Computed values

compound  symmetry  method  Reuss bulk modulus at 300 K by a learned potential [GPa]
hexagonal Mo₃Tl₂As₃ (molybdenum thallium arsenide)  P6̄m2  a learned potential, Reuss's bound at 300 K, on a structure that the potential relaxed and DFT didn't  38.8
Ni2Si5P7  Imm2  a learned potential, Reuss's bound at 300 K, on a structure that the potential relaxed and DFT didn't  112.5
NbP2  C2/m  PET-OMAD, Reuss's bound at 300 K (on a structure that the potential relaxed and DFT didn't)  141
monoclinic MgNb₂S₄ (magnesium niobium sulfide)  Pm  PET-OMAD, Reuss's bound at 300 K (on a structure that the potential relaxed and DFT didn't)  79
ZrGeSb  P4/nmm  PET-OMAD, Reuss's bound at 300 K (on a structure that the potential relaxed and DFT didn't)  96
Li4MoO5  P-1  a learned potential, Reuss's bound at 300 K, on a structure that the potential relaxed and DFT didn't  72.4
monoclinic Li₂NiO₃ (lithium nickel oxide)  C2/m  a learned potential, Reuss's bound at 300 K, on a structure that the potential relaxed and DFT didn't  119.1
LiHgCd2  Cmcm  PET-OMAD, Reuss's bound at 300 K (on a structure that the potential relaxed and DFT didn't)  31